Calculated properties

crystal & space group & system & theory & IP [eV] \\
\hline
InSiS3 & C2/m & atomically thin sheet, 2 layers & PBEsol+D3(BJ) & 5.67 \\
Al2In3N4As & R3m & (11-20) slab, 3.5 Å film & PBEsol & 5.58 \\
Al3BNP3 & Cm & (010) slab, 3.5 Å film & r2SCAN & 5.95 \\
MoNaF6 & Fm-3m & (001) slab, 4.2 Å film & PBEsol & 5.24 \\
Ag2B2SSe3 & C2 & (100) slab, 9.0 Å film & HSE06 & 6.26 \\
Ga2CuAsTe2 & I-4m2 & (100) slab, 10.4 Å film & MS0 & 4.08 \\
BiCa4Te2Br & I4/mmm & (100) slab, 9.4 Å film & HSE06 & 4.21 \\
BaHfS3 (barium hafnium sulfide) & Pnma & (001) slab, 3.5 Å film & PBEsol & 4.78 \\
HfLi2K2Se4 & C2/m & (010) slab, 8.0 Å film & r2SCAN & 4.54 \\
BaMgPF & P4/nmm & (101) surface, 7.8 Å film & vdW-DF-C09 & 4.05 \\
HfZr2TiS8 & Pm & sheet, 1 layer & r2SCAN+D3(BJ) & 6.59 \\
Zn4HgS4Se & Imm2 & (100) slab, 3.9 Å film & HSE06 & 6.27 \\
GaSr2SbP & P21/m & (010) slab, 8.8 Å film & r2SCAN & 4.04 \\
ThCs2I6 & P-3m1 & (10-10) slab, 14.5 Å film & SOGGA & 5.59 \\
TiSiO4 (titanium orthosilicate) & P-421m & (100) slab, 6.6 Å film & r2SCAN+D3(BJ)-ATM & 8.06 \\
BaSr4O5 & C2/m & (010) surface, 3.7 Å film & LDA & 3.01 \\